compound, system, theory, remark, isotropic ²⁹Si hyperfine coupling a [MHz], axial ²⁹Si hyperfine coupling b (A∥ = a + 2b) [MHz]
elemental silicon (Si), "pair made of a substitutional C impurity and a substitutional Zn impurity, charge 0, spin 1, about C3v symmetry, nucleus: Si with 4 Si at 2.36 Å, 5.95 Å from the atom with the most spin, mean of 6 alike", PBEsol on HSE06 geometries, the isotropic part lacks core polarization, -2.12, -1.13